DFT results

1. K2NaAg3Sb2 in R-3m: PET-OMat-S+D3(BJ) (machine-learned potential) formation enthalpy -0.22 eV per atom
2. Cd5MgS4TeSe in Pm: r2SCAN+D3(BJ)-ATM hole effective mass (harmonic mean over directions) 0.454 m₀
3. Sr2H3F in Pn-3m: EV93 one-third of the trace of the high-frequency dielectric tensor 2.963, directionally averaged long-wavelength refractive index 1.721, extraordinary minus ordinary refractive index 0.000
4. Na2InSbI3Br3 in P1: LDA E_mix (ref. Na2InSbI6 and Na2InSbBr6, both R3) 6.648 meV per atom
5. Pt2SeS in Fmmm, -0.75% uniaxial deformation along [100]: PET-OMAD-S (machine-learned potential) min. optical phonon freq. at Γ (imag. as negative) 54.31 cm-1
6. Rh2PdZn3 in P4/mmm: BEEF-vdW density of states N(E) averaged over approximately EF ± 0.2 eV 0.435 states/eV per atom
7. half-Heusler TiPtGe in F-43m: HSE06 (remark: without LO-TO splitting) maximum zone-center phonon frequency (no LO-TO splitting) 252 cm-1
8. Pt2AgGa in Fmmm: LDA theoretical E_gap 0.00 eV
9. SrLaYAg in P4mm, on the lattice of CaLaYAg: HSE06 theoretical E_gap 0.00 eV
10. Mg2Hg2SSeTe2 in Cmm2: PBEsol polycrystalline transverse sound velocity 1.525 km/s, elastic-constant Debye temperature TD 165.5 K
11. Pd2In3 in P-3m1, -0.8% biaxial strain in the (0001) plane: SCAN density of states N(E) averaged over approximately EF ± 0.2 eV 0.261 states/eV per atom
12. TaZr2TiN4 in Pmm2: PET-OMat-S (machine-learned potential) min. optical phonon freq. at Γ (imag. as negative) 72.88 cm-1
13. Cd4Te3S in P-43m: HSE06 (remark: doubtful: it includes the strain energy of another functional's geometry) E_mix (ref. CdTe and CdS, both F-43m) 28.74 meV per atom
14. Ge3Si7 in Imm2, in the unit cell of Sn3Si7: PBEsol min. optical phonon freq. at Γ (imag. as negative) 77.84 cm-1
15. ullmannite-type IrSbSe in P213: PBEsol modulus of rigidity (Hill average) 87.60 GPa, isotropic Young's modulus in the Voigt–Reuss–Hill (VRH) scheme 220.1 GPa, elastic stiffness constant C11 297.4 GPa, elastic stiffness constant C12 77.23 GPa, elastic stiffness constant C44 75.15 GPa
16. Ti3MoSi2 in Cmmm: HSE06 theoretical E_gap 0.00 eV
17. BaSr2O3 in Cmcm: mBEEF CBM effective mass 0.76 m₀
18. CoPt8 in I4/mmm: r2SCAN spin polarization ratio near the Fermi energy -15.34 %
19. CoCuAg8 in Cmmm: PBEsol+SOC (remark: not the ground state) magnetic moment per atom 0.14 μ_B/atom
20. GaB2P3 in P3m1: SevenNet-0 (machine-learned potential) min. optical phonon freq. at Γ (imag. as negative) 104.6 cm-1
21. GeHfO4 in P21/c: r2SCAN theoretical Eg^dir 3.326 eV
22. Ti3Rh2Pt in P4/mmm: rev-vdW-DF2 formation enthalpy -0.79 eV per atom
23. MgScSi2 in P4/mmm: PBEsol bulk modulus 83 GPa
24. Sc2GaP in Cmcm, -0.5% biaxial strain in the (001) plane: r2SCAN volume per atom 19.3 Å^3/atom